Computed values

optB88-vdW//rev-vdW-DF2 gives *SiClI₃ → *SiClI₂ + *I on C54-TiSi₂(111) (Si-terminated) (remark: not checked against measurements) a reaction energy (each species adsorbed separately) of -1.16 eV. rev-vdW-DF2 on r²SCAN+rVV10 geometries predicts that the reaction Ca-O + H2O → Ca-OH + H-O of one molecule with one Ca-O bond in amorphous CaMgSi2O6 (mean over 3 typical bonds) (remark: the same calculation in r2SCAN+rVV10 missed its lab check on reaction energies; a learned potential made the glass; the search is unsure in glasses with a metal; many such bonds gave no path; at some sites the attacked bond doesn't fully break) has a reaction energy (from the free gas and the empty glass, negative if favourable) of 0.61 eV. optB88-vdW//rev-vdW-DF2 predicts that the reaction MoOCl4* + SiCl3* → MoOCl3* + SiCl4* on Si-terminated hexagonal MoSi2(10-11) (remark: this method puts whole depositions too far uphill) has a reaction energy (each species adsorbed separately) of -0.09 eV. RPBE//r²SCAN+rVV10 gives the reaction SiH2* → SiH* + H* (decomposition of an adsorbed fragment; the group's H moves to a surface Si atom that is bonded to its site) bridging neighbouring atoms of two dimers in one row (Si and Si) on otherwise clean Si(001)-2×1, with one C atom in the nearest like top site that isn't bonded to the site (2.36 nm² cell) (remark: not checked against measurements; a state with two lone dangling bonds may have a lower, spin-polarized form) a reaction energy of -0.11 eV.